Compound & Space group & Case & Functional & Remark & Conduction band minimum below the vacuum level [eV] \\
\hline
Ca$_4$PbTe$_5$ & I4/mmm, #139 & (100) facet, 4.5 Å film & LDA & - & 3.10 \\
LaYAsSb & R3m, #160 & (11-20) facet, 4.3 Å film & PBEsol & - & 3.33 \\
SnHgSe2 & R3m & sheet, 1 layer & HSE06 & doubtful & 4.32 \\
HfZrSn$_2$S$_8$ & I-4m2, #119 & (100) facet, 12.5 Å film & r2SCAN+D3(BJ)-ATM & - & 5.39 \\